HSE12s gives tetragonal CaLu$_{2}$AlO in P4/mmm a mean density of states in a window of roughly ±0.2 eV centred on E$_{F}$ of 0.425 states/eV per atom, a Voigt–Reuss–Hill shear modulus of 56.30 GPa, a Hill Young's modulus E$_{H}$ of 135.3 GPa, a second-order elastic constant C$_{11}$ of 151.2 GPa, a second-order elastic constant C$_{12}$ of 60.31 GPa and a second-order elastic constant C$_{13}$ of 32.29 GPa.
r²SCAN predicts that tetragonal BaIr$_{2}$Si$_{2}$ in I4/mmm has a mean density of states in a window of roughly ±0.2 eV centred on E$_{F}$ of 0.213 states/eV per atom, a direction-averaged ω$_{p}$ of 3.362 eV, an unscreened plasma energy in the basal plane of 2.872 eV, a c-axis unscreened plasma energy of 4.171 eV, a direction-averaged ρλ of 29.77 10⁻¹⁶ Ω m² and an in-plane ρ$_{0}$ × λ (⊥ c) of 35.85 10⁻¹⁶ Ω m².
HSE06 predicts that tetragonal BaSr$_{3}$Zn$_{2}$ in P4mm has a mean density of states in a window of roughly ±0.2 eV centred on E$_{F}$ of 0.838 states/eV per atom.
r2SCAN+rVV10 gives monoclinic MoRu$_{2}$ in C2/c a mean density of states in a window of roughly ±0.2 eV centred on E$_{F}$ of 0.790 states/eV per atom.
LDA predicts that tetragonal HfTiNbN$_{3}$ in I4mm (at a pressure of 4.5 GPa) has a mean density of states in a window of roughly ±0.2 eV centred on E$_{F}$ of 0.335 states/eV per atom.
BEEF-vdW gives orthorhombic NbVW$_{2}$ in Cmmm a mean density of states in a window of roughly ±0.2 eV centred on E$_{F}$ of 0.785 states/eV per atom and a mean Fermi velocity ⟨v$_{F}$⟩ of 4.956 10⁵ m/s.
vdW-DF3-opt2 predicts that Y2Co2RhGe in C2/m has a mean density of states in a window of roughly ±0.2 eV centred on E$_{F}$ of 0.856 states/eV per atom.
PBEsol gives orthorhombic Cu$_{2}$GeSe$_{3}$ (-1% isotropic strain within the (001) plane) a mean density of states in a window of roughly ±0.2 eV centred on E$_{F}$ of 0.144 states/eV per atom, an E$_{strain}$ of 0.999 meV/atom and an average in-plane stress (tensile positive) of -0.781 GPa.
PBEsol+SOC gives tetragonal TaIr in P4/mmm (+1% uniaxial deformation along [100]) a mean density of states in a window of roughly ±0.2 eV centred on E$_{F}$ of 0.765 states/eV per atom and a mean Fermi velocity ⟨v$_{F}$⟩ of 6.024 10⁵ m/s.
optB88-vdW predicts that B2 VRu in Pm-3m (+3% uniaxial strain along [111]) has a mean density of states in a window of roughly ±0.2 eV centred on E$_{F}$ of 1.783 states/eV per atom, a mean Fermi velocity ⟨v$_{F}$⟩ of 2.859 10⁵ m/s, an E$_{strain}$ of 9.017 meV/atom and a uniaxial normal stress (compression negative) of 6.581 GPa.
LDA gives hexagonal Ti$_{6}$Si$_{2}$As in P$\bar{6}$2m a mean density of states in a window of roughly ±0.2 eV centred on E$_{F}$ of 0.430 states/eV per atom.
PBEsol gives hexagonal NbAu$_{2}$ in P6/mmm a mean density of states in a window of roughly ±0.2 eV centred on E$_{F}$ of 0.326 states/eV per atom and a mean Fermi velocity ⟨v$_{F}$⟩ of 5.987 10⁵ m/s.